DFT results

| compound | space group | method | ΔHf [eV/atom] |
|---|---|---|---|
| CsBiF6 | P3m1, No. 156 | PBE0 | -2.28 |